Computed values

Formula  Symmetry  Case  Method  Remark  Result
AuCu3-type Pd3Sc  -  -  DFT (r2SCAN)  -  mean density of states in a window of roughly ±0.2 eV centred on EF 0.644 states/eV per atom; average electron speed at the Fermi level 3.846 10⁵ m/s; shear modulus (VRH average) 65.19 GPa; Hill-averaged Young's modulus 172.3 GPa; c11 215.7 GPa; c12 133.5 GPa
gallium telluride GaTe  -  sheet  DFT (r2SCAN)  -  E_vac − E_VBM 5.5 eV
Pb2Se2SnTe  I4mm, no. 107  uniaxially strained by -1.5% along [100]  PET-MAD-S 1.6 (machine-learned potential)  -  atomic volume 31 Å³/atom
Li4Au2GaPb intermetallic  R3m, no. 160  ε_biax = -1% in the (10-10) plane  DFT-PBE  -  atomic volume 17 Å³/atom
GeO8Sn3  Immm, no. 71  -  DFT-PBE  -  energy relative to the ordered Pmm2 structure -6.743 meV atom⁻¹
scandium indium aluminum nitride ScInAl4N6  Cm, no. 8  ε_biax = -0.75% in the (010) plane  PET-MAD-S 1.6 (machine-learned potential)  -  E(ε) − E(0) 1.347 meV atom⁻¹; mean in-plane stress (negative in compression) -2.411 GPa
titanium vanadium oxide TiVO4  P2, no. 3  -  RPBE  doubtful: the average over energy may be far from the value at the Fermi level itself, and can even change the other way  degree of spin polarisation around EF 79.27 %
manganese oxide MnO  R-3m, no. 166  uniaxial [11-20] strain of +2%, laterally clamped  SCAN  -  electron effective mass m* 0.33 m0
lanthanum yttrium hafnium oxide LaYHf2O7  Imma, no. 74  ε_biax = -0.5% in the (100) plane  DFT-PBEsol  -  electron effective mass m* 0.67 m0
Br2K5N  P4/mmm, no. 123  pressurized to 1 GPa  PBE+D3  doubtful  mean density of states in a window of roughly ±0.2 eV centred on EF 0.159 states/eV per atom
palmierite-type O8Sr3V2  -  -  DFT (r2SCAN)  -  electron effective mass m* 2.19 m0
niobium titanium nitride Nb5Ti3N8  P2/m, no. 10  -  MACE-MPA-0 (machine-learned potential)  -  atomic volume 10 Å³/atom